TiMoCo3Al3 (P-4m2); DFT-PBEsol; volume: 13 Å³ per atom
hexagonal palladium silicide, -2% biaxial strain in the (11-20) plane; TM; density of states within about 0.2 eV of the Fermi level: 0.205 states/eV per atom
ReSTe (F-43m); DFT-PBEsol (remark: doubtful: the gap is so narrow that the bands may be crossed or inverted); calculated smallest direct gap: 0.710 eV
SnAlPt2Ca (P4/nmm), +2% uniaxial strain along [110], other dimensions held; CHGNet 0.3.0 (machine-learned potential); energy relative to the unstrained cell: 1.906 meV/atom; uniaxial stress, positive in tension: 1.434 GPa
W2SSeTe2 (P3m1); r²SCAN+rVV10; calculated smallest direct gap: 0.329 eV
WAs2 (C2/m), +2.4% biaxial strain in the (001) plane, other dimensions held; DFT-HSE06; calculated band gap: 0.0 eV
RbCaRhF6 (F-43m); MN15-L; mean electron mass: 1.45 electron masses
Ti2TaCa3O9 (P-3m1); DFT (LDA); density of states within about 0.4 eV of the Fermi level: 0.189 states/eV per atom
chalcopyrite cadmium germanium arsenide (I-42d); DFT-r2SCAN; lattice constant a: 5.984 Å; lattice constant c: 11.31 Å; density: 5.494 g/cm³; mean distance to the nearest neighbour: 2.498 Å; shortest distance from Ge to its first shell of neighbours: 2.447 Å; longest distance from Ge to its first shell of neighbours: 2.447 Å [experiment: a = 5.94 Å (chalcopyrite), density 5.6 g/cm³ (chalcopyrite, pycnometric)]
RbCaSbBr6 (P-31m); DFT-PBEsol; hole mass (harmonic mean over directions): 1.726 m_e; energy relative to the P312 order: 60.15 meV/atom
Mo4TaNb3 (P4/mmm); DFT-HSE06; lowest optical phonon at the zone centre (negative if imaginary): 50.69 cm⁻¹
Ga6ScMg (P4/mmm); DFT (LDA); density of states within about 0.2 eV of the Fermi level: 0.493 states/eV per atom
NbZr2Hf3N6 (P3m1); DFT-PBEsol; elastic constant C33: 564.2 GPa; elastic constant C44: 137.4 GPa; Poisson's ratio (Hill average): 0.249; longitudinal speed of sound in a polycrystal: 6.832 km/s; transverse speed of sound in a polycrystal: 3.947 km/s; elastic Debye temperature: 580.3 K
ScSeCl7 (P1); r²SCAN+D3(BJ) (remark: doubtful); mean electron mass: 3.71 electron masses
ZnNi3Y2Ge4 (P-4m2), at 12 GPa; DFT-HSE06; density of states within about 0.2 eV of the Fermi level: 0.244 states/eV per atom
PbAl8 (I4/mmm), on the lattice of Al8Ge; DFT-HSE06; density of states within about 0.2 eV of the Fermi level: 0.358 states/eV per atom